MgO, Mg-site B paired with Mg-site Na, charge -1, spin 1/2, about Cs symmetry, nucleus: Mg with 6 O at 2.05 to 2.13 Å and 1 B at 2.53 Å, 2.53 Å from the atom with the most spin, mean of 2 alike
functional: DD-PBE0 on HSE06 geometries
²⁵Mg nuclear quadrupole coupling constant: -1.65 MHz
net unpaired spin inside the atomic Voronoi polyhedron: 0.006 electrons